Simulation summary

Formula; Space group; Case; Method; Result
C5H4N2O2; P21/m; -; MS0; calculated band gap 3.45 eV
Fe3 Hf4 Rh1; Pmmm; -; mBEEF; magnetization M 0.16 μB/atom
ordered Sn2Ge0.5Si0.5C; Pm; +1.5% axial strain in the [100] direction; PBEsol; volume 22.2 Å³/atom
Ca2 Se3 Y1; P-3m1; -; HSE06; "C33 101.5 GPa; C44 50.35 GPa; Poisson's ratio νH in the Hill approximation 0.231; longitudinal sound velocity vl (polycrystalline) 5.037 km/s; vt (polycrystal) 2.980 km/s; θD from elastic constants 335.8 K"